First-principles data

(001)-oriented orthorhombic Ba2PbF6 surface (Immm), 6.4 Å thick; PBEsol+D3(BJ); valence band maximum below the vacuum level 5.27 eV
(010)-oriented monoclinic Ba2SrIn2As4 surface (C2/m), 4.3 Å thick; PBEsol; valence band maximum below the vacuum level 2.83 eV
(110)-oriented tetragonal KAuC2 surface (P4/mmm), 12.0 Å thick; optB88-vdW; valence band maximum below the vacuum level 5.18 eV
(100)-oriented triclinic BaSiTe3 surface (P-1), 5.6 Å thick; PBEsol; valence band maximum below the vacuum level 4.70 eV
PtS2, freestanding sheet; HSE06; valence band maximum below the vacuum level 7.02 eV
(100)-oriented orthorhombic Mg2CdZn2Se5 surface (Imm2), 8.2 Å thick; HSE06; valence band maximum below the vacuum level 6.53 eV
(100)-oriented orthorhombic YNbIr2Sb2 surface (Pmn21), 8.9 Å thick; r2SCAN; valence band maximum below the vacuum level 4.04 eV
triclinic C3NH5Br (P-1), freestanding sheet, 2L; r²SCAN+rVV10; valence band maximum below the vacuum level 7.00 eV
(001)-oriented tetragonal SrH4N2 surface (I41/amd), 8.2 Å thick; optPBE-vdW; valence band maximum below the vacuum level 4.04 eV
(11-20)-oriented rhombohedral Cd2HgO3 surface (R-3m), 5.1 Å thick; PBEsol; valence band maximum below the vacuum level 5.15 eV
Ge2Si3 (C2/c), (110) surface, 9.4 Å film, hydrogen-capped; N12-SX; valence band maximum below the vacuum level 5.06 eV
(100)-oriented tetragonal ordered Ga0.8Al0.2Sb surface (I-4), 9.7 Å thick; PBEsol; valence band maximum below the vacuum level 4.86 eV
Ca2AuO2Br (R-3m), (11-20) surface, 3.8 Å film; HISS+SOC; valence band maximum below the vacuum level 5.29 eV
Cs2MnBr6, (111)-oriented slab, approximately 12 Å thick, indexed in the ordered unit cell, with Tl on the outermost Cs sites; N12-SX; valence band maximum below the vacuum level 7.18 eV
(110)-oriented orthorhombic ordered Cd0.5Zn0.5S surface (Pmn21), 10.2 Å thick; r2SCAN; valence band maximum below the vacuum level 6.18 eV
Sr2ZnO3 (C2/c), (001) surface, 17.7 Å film; LDA; valence band maximum below the vacuum level 4.80 eV
(100)-oriented orthorhombic CsCaBr3 surface (Cmcm), 4.3 Å thick; vdW-DF3-opt1; valence band maximum below the vacuum level 7.00 eV
(100)-oriented tetragonal InAl4PSb4 surface (I-4), 19.2 Å thick; HSE12; valence band maximum below the vacuum level 5.48 eV
(11-20)-oriented trigonal K2PbSnAs2 surface (P3m1), 6.3 Å thick; PBEsol; valence band maximum below the vacuum level 3.49 eV
(100)-oriented tetragonal AgTlI2 surface (I4/mcm), 4.1 Å thick; sX-LDA; valence band maximum below the vacuum level 6.33 eV
Rb2KCoH6 (Fm-3m), (110) surface, 5.9 Å film; HISS; valence band maximum below the vacuum level 4.77 eV
(110)-oriented half-Heusler NaCdAs surface, 9.2 Å thick; PBEsol; valence band maximum below the vacuum level 3.57 eV
(110)-oriented tetragonal SrHN surface (I4mm), 7.9 Å thick; HSE06 (remark: doubtful: the cell's symmetry or starting geometry may have kept it from a lower structure); valence band maximum below the vacuum level 2.69 eV
(010)-oriented monoclinic Sc3BiS6 surface (P21/m), 3.8 Å thick; PBEsol; valence band maximum below the vacuum level 6.24 eV
K2NaNbO4 (I-4), (100) surface, 14.3 Å film; vdW-DF2; valence band maximum below the vacuum level 5.51 eV
(100)-oriented orthorhombic Mg2TaN3 surface (Cmc21), 5.1 Å thick; rev-vdW-DF2; valence band maximum below the vacuum level 4.70 eV
(100)-oriented tetragonal Ba2ThS6 surface (P42/nmc), 8.2 Å thick; r2SCAN; valence band maximum below the vacuum level 4.37 eV
(100)-oriented tetragonal HfZrSn2S8 surface (I-4m2), 8.3 Å thick; SCAN+rVV10; valence band maximum below the vacuum level 6.30 eV
(110)-oriented cubic Ba2LaRhO6 surface (Fm-3m), 6.0 Å thick; PBEsol; valence band maximum below the vacuum level 3.55 eV
(100)-oriented orthorhombic Ba4AsBr5 surface (Immm), 9.7 Å thick; HSE06; valence band maximum below the vacuum level 3.51 eV
Mg2Al2Se5 (P-3m1), sheet, 2 layers; rVV10; valence band maximum below the vacuum level 5.01 eV
ReSTe (P-1), sheet, 3 layers; rVV10; valence band maximum below the vacuum level 5.11 eV